First-principles data

According to r2SCAN, an O atom (of a hydroxyl; neighbours Zn at 1.97 Å (which has 4 O), In at 2.12 Å (6 O); H at 0.971 Å; 0.97 Å from the defect) at interstitial H (charge +1; as a hydroxyl; nearest metals Zn at 2.4 Å, In at 2.7 Å, Zn at 2.9 Å, Ga at 3.0 Å and Zn at 3.0 Å) in amorphous InGaZnO4 quenched at 3 K/ps (remark: not checked against measurements; a learned potential made the glass; includes a lasting rearrangement of the glass; without the cell's charged background, about 0.2 eV higher per unit of positive charge; with the core hole its sign may differ) has an initial-state O 1s binding-energy shift (relative to its element's mean in the defect-free film) of 0.42 eV and an initial-state O 1s binding-energy shift (relative to the same atom without the defect) of 0.63 eV.